BaSrAg2AsSb (space group Imm2, No. 44)
functional: MACE-MPA-0 (machine-learned potential)
heat of formation: -0.77 eV per atom

La3Fe2Sb3O14 (space group R-3m, No. 166)
functional: SevenNet-0 (machine-learned potential)
cell volume per atom: 13.6 A^3/atom

Nb3MoCo4Si4 (space group Pm, No. 6)
functional: PBEsol
heat of formation: -0.75 eV per atom

BaIrGe (space group P2_13, No. 198), Cs substitutional on Ba (CsBa), 1 in 8
functional: LDA
near-Fermi-level density of states (DOS, window half-width ≈ 0.4 eV): 0.619 states/eV per atom